Calculated properties

Formula & System & Method & Remark & Result \\
\hline
acid dissociation [La(C$_{4}$H$_{5}$O$_{6}$)(H$_{2}$O)$_{7}$]²⁺ ⇌ [La(C$_{4}$H$_{4}$O$_{6}$)(H$_{2}$O)$_{7}$]⁺ + H⁺ in water & ligand, in any protonation state: L-tartrate & r²SCAN-D4/SMD//B3LYP-D4 with no outer waters and a literature proton hydration energy & the same calculation in ωB97M-V/SMD missed its lab check; the method's mean absolute error on like measurements is 4.0 log units & pKa value at 25 °C -0.9 \\
reaction [Au(C$_{2}$H$_{9}$N$_{2}$)(OH)]⁺(aq) ⇌ [Au(C$_{2}$H$_{8}$N$_{2}$)(OH)](aq) + H⁺(aq) & ligand, in any protonation state: ethylenediamine & r²SCAN-D4/SMD//B3LYP-D4 with 12 explicit outer waters & the same calculation in ωB97M-V/SMD missed its lab check; the method's mean absolute error on like measurements is 2.6 log units & pKa value at 25 °C 8.1 \\
dissociation of aqueous [Hf(C$_{6}$H$_{4}$O$_{2}$)$_{2}$(H$_{2}$O)$_{3}$] into H⁺ and [Hf(C$_{6}$H$_{4}$O$_{2}$)$_{2}$(OH)(H$_{2}$O)$_{2}$]⁻ & ligand, in any protonation state: catecholate & ωB97M-V/SMD//B3LYP-D4 with no outer waters and a literature proton hydration energy & this method missed its lab check; the method's mean absolute error on like measurements is 4.1 log units & pKa value at 25 °C 2.0; standard molar Gibbs energy of reaction at 25 °C 11.6 kJ/mol \\
aqueous equilibrium [Cd(C6H5O7)(H2O)5]⁻ ⇌ [Cd(C6H5O7)(OH)(H2O)]²⁻ + 3 H2O + H⁺ & ligand, in any protonation state: citrate & LC-ωPBE-D3(BJ)/SMD//B3LYP-D4 with no outer waters and a literature proton hydration energy & the same calculation in ωB97M-V/SMD missed its lab check; the method's mean absolute error on like measurements is 4.1 log units & pKa value at 25 °C 9.2 \\
ionization of the monoanion [Te(C$_{4}$H$_{3}$O$_{6}$)(OH)$_{4}$]⁻ to the dianion [Te(C$_{4}$H$_{2}$O$_{6}$)(OH)$_{4}$]²⁻ and H⁺ in aqueous media & ligand, in any protonation state: L-tartrate & ωB97M-V/SMD//B3LYP-D4 with 12 explicit outer waters plus a DLPNO-CCSD(T) correction found without them & the same calculation in ωB97M-V/SMD missed its lab check; the method's mean absolute error on like measurements is 1.9 log units & pKa value at 25 °C 0.8 \\
reaction [Mn(C$_{6}$H$_{5}$O$_{2}$)(H$_{2}$O)$_{4}$]⁺(aq) ⇌ [Mn(C$_{6}$H$_{4}$O$_{2}$)(H$_{2}$O)$_{4}$](aq) + H⁺(aq) & ligand, in any protonation state: catecholate & r²SCAN-D4/SMD//B3LYP-D4 with 12 explicit outer waters & the same calculation in ωB97M-V/SMD missed its lab check; the method's mean absolute error on like measurements is 2.6 log units & pKa value at 25 °C 2.8 \\
dissociation of aqueous [Cu(CH$_{2}$N$_{5}$)$_{2}$(H$_{2}$O)$_{3}$] into H⁺ and [Cu(CH$_{2}$N$_{5}$)$_{2}$(OH)(H$_{2}$O)$_{2}$]⁻ & ligand, in any protonation state: 5-aminotetrazolate & PBE0-D3(BJ)/SMD//B3LYP-D4 with 12 explicit outer waters & the same calculation in ωB97M-V/SMD missed its lab check; the method's mean absolute error on like measurements is 2.2 log units & pKa value at 25 °C 5.3 \\
deprotonation of [Ag(C$_{2}$H$_{3}$O$_{2}$)(H$_{2}$O)$_{2}$] in water to give [Ag(C$_{2}$H$_{3}$O$_{2}$)(OH)]⁻, H$_{2}$O and H⁺ & ligand, in any protonation state: acetate & ωB97M-V/SMD//B3LYP-D4 with no outer waters and a literature proton hydration energy & this method missed its lab check; the method's mean absolute error on like measurements is 4.1 log units & pKa value at 25 °C 9.6; standard molar Gibbs energy of reaction at 25 °C 54.6 kJ/mol \\
loss of H⁺ and H$_{2}$O from [Bi(C$_{2}$H$_{7}$O$_{7}$P$_{2}$)(H$_{2}$O)$_{7}$]²⁺ to give [Bi(C$_{2}$H$_{6}$O$_{7}$P$_{2}$)(H$_{2}$O)$_{6}$]⁺ in aqueous solution & ligand, in any protonation state: 1-hydroxyethane-1,1-diphosphonate & ωB97M-V/SMD//B3LYP-D4 with no outer waters and a literature proton hydration energy & this method missed its lab check; the method's mean absolute error on like measurements is 4.1 log units & pKa value at 25 °C -6.4; standard molar Gibbs energy of reaction at 25 °C -36.7 kJ/mol \\
the aqueous equilibrium [Cd(HSO4)(H2O)5]⁺ ⇌ [Cd(SO4)(H2O)5] + H⁺ & ligand, in any protonation state: sulfate & DLPNO-CCSD(T)/CBS//B3LYP-D4 plus ωB97M-V/SMD solvation with no outer waters and a literature proton hydration energy & the same calculation in ωB97M-V/SMD missed its lab check; the method's mean absolute error on like measurements is 4.4 log units & pKa value at 25 °C -0.8 \\
the aqueous equilibrium [Sr(C6H5O2)(H2O)7]⁺ ⇌ [Sr(C6H4O2)(H2O)6] + H2O + H⁺ & ligand, in any protonation state: catecholate & PBE0-D3(BJ)/SMD//B3LYP-D4 with no outer waters and a literature proton hydration energy & the same calculation in ωB97M-V/SMD missed its lab check; the method's mean absolute error on like measurements is 4.1 log units & pKa value at 25 °C 12.0 \\
the aqueous equilibrium [Mg(C6H5O7)(H2O)3]⁻ ⇌ [Mg(C6H5O7)(OH)(H2O)2]²⁻ + H⁺ & ligand, in any protonation state: citrate & PBE0-D3(BJ)/SMD//B3LYP-D4 with 12 explicit outer waters & the same calculation in ωB97M-V/SMD missed its lab check; the method's mean absolute error on like measurements is 2.2 log units & pKa value at 25 °C 12.5 \\
dissociation of aqueous [Fe(C$_{2}$O$_{4}$)(H$_{2}$O)$_{4}$] into H⁺ and [Fe(C$_{2}$O$_{4}$)(OH)(H$_{2}$O)$_{3}$]⁻ & ligand, in any protonation state: oxalate & r²SCAN-D4/SMD//B3LYP-D4 with 12 explicit outer waters & the same calculation in ωB97M-V/SMD missed its lab check; the method's mean absolute error on like measurements is 2.6 log units & pKa value at 25 °C 4.4 \\
loss of H⁺ and 2 H$_{2}$O from [Zr(HPO$_{4}$)(H$_{2}$PO$_{4}$)(OH)(H$_{2}$O)$_{4}$] to form [Zr(HPO$_{4}$)$_{2}$(OH)(H$_{2}$O)$_{2}$]⁻ in water & ligand, in any protonation state: phosphate & LC-ωPBE-D3(BJ)/SMD//B3LYP-D4 with no outer waters and a literature proton hydration energy & the same calculation in ωB97M-V/SMD missed its lab check; the method's mean absolute error on like measurements is 4.1 log units & pKa value at 25 °C 0.2 \\
reaction [Ru(CH$_{3}$N$_{5}$)$_{2}$(OH)$_{2}$(H$_{2}$O)$_{2}$]⁺(aq) ⇌ [Ru(CH$_{2}$N$_{5}$)(CH$_{3}$N$_{5}$)(OH)$_{2}$(H$_{2}$O)$_{2}$](aq) + H⁺(aq) & ligand, in any protonation state: 5-aminotetrazolate & PBE0-D3(BJ)/SMD//B3LYP-D4 with 12 explicit outer waters & the same calculation in ωB97M-V/SMD missed its lab check; the method's mean absolute error on like measurements is 2.2 log units & pKa value at 25 °C 0.2 \\
aqueous equilibrium [Cd(C$_{2}$H$_{4}$NO$_{2}$)(H$_{2}$O)$_{4}$]⁺ + H$_{2}$O ⇌ [Cd(C$_{2}$H$_{4}$NO$_{2}$)(OH)(H$_{2}$O)$_{4}$] + H⁺ & ligand, in any protonation state: glycinate & DLPNO-CCSD(T)/CBS//B3LYP-D4 plus ωB97M-V/SMD solvation with no outer waters and a literature proton hydration energy & the same calculation in ωB97M-V/SMD missed its lab check; the method's mean absolute error on like measurements is 4.4 log units & pKa value at 25 °C 17.3 \\